Compound & Symmetry & Case & Theory & Remark & Surface energy per unit area [J m-2] \\
\hline
(101) In2AlP3 surface & No. 119 & - & DFT (r2SCAN) & may be polar & 1.1 \\
Nd6IrO12 & R-3 & (21-31) surface & DFT (r2SCAN) & - & 0.9 \\
(010) MgBe2Te3 surface & No. 9 & - & r2SCAN+rVV10 & - & 0.5 \\
(21-30) MgTa2N3 surface & No. 193 & - & DFT (r2SCAN) & - & 2.5 \\
(110) fluorite-type PtGa2 surface & No. 225 & - & DFT (r2SCAN) & - & 1.1 \\
(210) MgCu4In surface & No. 216 & - & DFT (r2SCAN) & - & 1.4 \\
(10-17) TlBiSe2 surface & No. 166 & - & r2SCAN+rVV10 & - & 0.4 \\
TmCoGe2 & Cmcm & (111) surface, no spin & DFT (r2SCAN) & - & 1.2 \\
Fe3Co7 & C2/m & (201) surface & DFT (r2SCAN) & - & 2.7 \\
(100) LiMgVO4 surface & No. 63 & - & DFT (LDA) & - & 1.0 \\
(110) LiGaGe2Se6 surface & No. 9 & - & DFT (r2SCAN) & - & 0.2 \\
YCo5 & P6/mmm & (30-31) surface & DFT (r2SCAN) & - & 2.0 \\
Sc2Se3 & Pnma & (010) surface & r2SCAN+rVV10 & may be polar & 0.9 \\
(310) Zr4CuAl surface & No. 97 & - & DFT (r2SCAN) & - & 1.9 \\
Ta2Co & I4/mcm & (110) surface, no spin & DFT (r2SCAN) & - & 3.0 \\
(01-12) Sr2Ga3Sn surface & No. 156 & - & DFT (r2SCAN) & - & 0.7 \\
(110) rutile MgF2 surface & No. 136 & - & DFT (r2SCAN) & - & 0.8 \\
(210) SrSn3Se4 surface & No. 221 & - & r2SCAN+rVV10 & - & 0.5 \\
(11-1) BaSrCoN2 surface & No. 12 & - & DFT (r2SCAN) & - & 0.6 \\
Sr2CuCoN2 & P42/mnm & (101) surface & DFT (r2SCAN) & - & 1.1 \\
(110) Cu6TaNbS8 surface & No. 115 & - & DFT (r2SCAN) & may be polar & 0.7 \\
(110) Sb2OTe2 surface & No. 129 & - & r2SCAN+rVV10 & perhaps lowered by a distortion & 0.2 \\
(01-12) PbPdF6 surface & No. 148 & - & DFT (r2SCAN) & - & 0.2 \\
(021) orthorhombic perovskite YScO3 surface & - & - & DFT (r2SCAN) & - & 1.6 \\
(010) Ca2YNbO6 surface & No. 14 & - & DFT (r2SCAN) & - & 1.2 \\
(100) In4SnSe8 surface & No. 81 & - & r2SCAN+rVV10 & - & 0.6 \\
(301) V-phase Sc2AlSi2 surface & - & - & r2SCAN+rVV10 & - & 1.6 \\
(100) CdHfO3 surface & No. 62 & - & DFT (r2SCAN) & - & 1.3 \\
(102) TiCu3 surface & No. 59 & - & DFT (r2SCAN) & - & 2.1 \\
(001) Zr4CoGa3 surface & No. 25 & - & DFT (r2SCAN) & - & 1.6 \\
(10-11) DyCd2 surface & No. 191 & - & DFT (r2SCAN) & - & 1.0 \\
(11-1) PdSeO4 surface & No. 15 & - & r2SCAN+rVV10 & - & 0.6 \\